Simulation summary

## PtPd3Ni2Si3 (010) in Amm2, 5.3 Å film
DFT-r2SCAN results
γ_surf: 2.0 J/m^2

## ZrTiSi4 (001) in C2/m, 14.4 Å film
DFT-PBEsol results
γ_surf: 1.7 J/m^2

## GaAlO3 in R3c, (11-20) surface, 7.3 Å film
PBEsol+D3(BJ) results
remark: doubtful: it includes the strain energy of another functional's geometry
γ_surf: 2.3 J/m^2

## Rb2KScH6 (110) in Fm-3m, 9.7 Å film
DFT-PBEsol results
remark: doubtful: it includes the strain energy of another functional's geometry
γ_surf: 0.3 J/m^2